Calculated properties

| Compound | Space group | System | Theory | Result |
|---|---|---|---|---|
| rutile SnO2 | P42/mnm | C on O's site, charge +2, C1 symmetry | PBEsol at r2SCAN's lattice | mean separation of the defect's carbon atom from 2 neighbouring oxygen atoms 1.292 Å |
| β-Ga<sub>2</sub>O<sub>3</sub> | - | Be<sub>Ga</sub>-C<sub>O</sub> complex, net charge +3, Ga and O sites with coordination numbers 6 and 4 respectively, near-Cs geometry of C1 symmetry | PBEsol at r2SCAN's lattice | mean separation of the defect's carbon atom from 2 neighbouring oxygen atoms 1.289 Å; length of the shortest Be–O bond at the defect center 1.572 Å |